We ran r2SCAN+rVV10 on InSe monolayer, free-standing, with one top-side Se point vacancy and one Li atom (relaxed adsorption configuration, approached from below) and found that its Bader charge of Li is 0.91 e, its Hirshfeld moment of Li is 0.00 μB, its net spin moment is 1 μB and its shortest Li-Se distance is 2.54 Å.
When Cd at a substitutional site (Cd_Pt) in fcc Pt is calculated with DFT-PBEsol (remark: this method missed its lab check), the relaxation volume is 2.6 Å³, the slope of the formation energy with tensile biaxial strain in the (111) plane is -37 meV/% and the slope of the formation energy with tensile strain under uniaxial stress along [100] is -8 meV/%.
When the etch step (*Si)2(*SiCl)Si• + SF4(g) → (*Si)2(*SiCl)SiF + SF3(g) (the dangling bond taking F from SF4) on mono-Cl-terminated Si(100)-(2×1) (one Cl bonded to each dimer atom) (1.18 nm² surface cell) is calculated with transition-state theory on RPBE//r2SCAN+rVV10 (remark: r2SCAN+rVV10 missed its lab check on barriers; semilocal DFT tends to lower or remove radicals' barriers), the log10 of the rate of crossing the barrier in s⁻¹ (from the gas at 1 Torr, per free site, 25 °C) is -6.0, the log10 of the rate of crossing the barrier in s⁻¹ (from the gas at 1 Torr, per free site, 250 °C) is -2.5 and the log10 of the rate of crossing the barrier in s⁻¹ (from the gas at 1 Torr, per free site, 600 °C) is -0.5.
We ran scalar-relativistic ωB97M-V on an isolated P⁰–Pd⁰ atom pair (collision: head-on, energy: CM frame, electronic state: lowest found) (remark: not checked against measurements) and found that its distance of closest approach (at 1000 eV) is 0.541 Å and its distance of closest approach (at 3000 eV) is 0.3696 Å.
When the reaction C5H13O2Si* → C3H7* + C2H6O2Si* at a full inhibitor layer of trimethoxy(propyl)silane (bound by Si(nPr)(OMe)3 → SiC5H13O2* + CH2O* + ½ H2; 2.0 per nm²) on clean Mo(110) surface (1.54 nm² supercell) is calculated with r2SCAN+rVV10, the Bader charge of the reacting Mo atom at the transition state is 0.06 e, the Bader charge of the reacting Si atom at the transition state is 1.60 e and the Bader charge of the reacting C atom at the transition state is -0.46 e.
When the gas-phase dissociative electron attachment e⁻ + Zr(CH2SiMe3)Cl3 → Zr(CH2SiMe3)Cl2⁻ + Cl is calculated with B2GP-PLYP-D3(BJ)//ωB97X-D3(BJ) (remark: not checked against measurements; a ground state's spin is unsure), the thermochemical threshold energy at 0 K is 4.04 eV.
When an O atom (bonded to 2 In, 1 Ga and 1 Zn at 1.95 to 2.27 Å) in amorphous InGaZnO4 (defect-free, quenched sample 6) is calculated with HSE06 on r2SCAN geometries (remark: such values missed their lab check; a learned potential made the glass), the quadrupole coupling C_Q of ¹⁷O is 1.63 MHz.
When slip by 1/2[1-10] on (110) in ScN (space group Fm-3m) is calculated with PBEsol on r2SCAN geometries (remark: not checked against measurements), the unstable stacking fault energy (relaxed only along the normal) is 1622 mJ/m².
When monoclinic Ca5Au4 (space group P21/c, monoclinic) (relaxed using the r2SCAN functional, c the shortest axis and b the longest) is calculated with r2SCAN + Boltzmann transport with a constant mean free path (remark: not checked against measurements), the transverse orbital magnetoresistance Δρ/ρ (averaged over three axes, with field times mean free path at 100 T nm) is 4.9 %, the transverse orbital magnetoresistance Δρ/ρ (averaged over three axes, with field times mean free path at 1000 T nm) is 94 %, the longitudinal orbital magnetoresistance Δρ/ρ (averaged over three axes, with field times mean free path at 100 T nm) is 3.0 % and the longitudinal orbital magnetoresistance Δρ/ρ (averaged over three axes, with field times mean free path at 1000 T nm) is 39 %.
When 3-hexyne adsorbed on a-TiO2 (4.1 OH/nm²) (1.46 nm² supercell) is calculated with r2SCAN+rVV10 (remark: not checked against measurements; one patch of a glass that a learned potential made), the molecular adsorption energy (negative if bound) is -0.94 eV.
We ran ωB97M-V//r2SCAN+rVV10 on α-quartz SiO2(0001) with 9.7 F per nm² and adsorbed AlCl3 (molecular adsorption, coverage 0.70 nm⁻²) (remark: not checked against measurements; counts from the monomer, though the vapour can be largely dimers) and found that its adsorption energy (negative if bound) is -0.68 eV.
We ran ωB97X-D3(BJ) on the product complex (PC) for the ligand exchange RhF6(g) + AlH3(g) → RhHF5(g) + AlH2F(g) (multiplicity = 4) and found that its net spin population on the first reactant's atoms is 2.07.
When P on Se's site in zinc-blende ZnSe (space group F-43m) is calculated with DD-RSH-CAM (remark: a lower state may be missing; a charge may not be stable; a further charge may be stable; this method missed its lab check), the highest stable charge is 1 e.
When the H interstitial (H_i) in sapphire (Al2O3) (total magnetic moment 1 μB for q = 0 and 0 μB for q = -1) is calculated with r2SCAN + one-dimensional multiphonon theory with HSE06 coupling (remark: one charge is never the lowest (negative U); such values missed their lab check badly, and real capture can be far faster), the direct multiphonon capture cross-section at 300 K (electron capture at charge 0) is 2.5e-14 cm².
When an ordered monolayer of the thiol C12H26S (R-SH → RS* + H*, R = dodecyl, H* on a surface anion) on HfO2(001) (monoclinic, clean surface) (2-molecule cell, 2.53 molecules/nm²) is calculated with BEEF-vdW on rev-vdW-DF2 geometries (remark: this kind of calculation missed its lab check; such changes were mostly too negative; includes a rearrangement of the surface), the change in work function on coating (the step in the vacuum level, with no band bending) is -0.68 eV.
When HF adspecies on the Si termination of NbSi2(10-12) is calculated with rev-vdW-DF2, the F-H bond length within the adsorbate is 0.95 Å.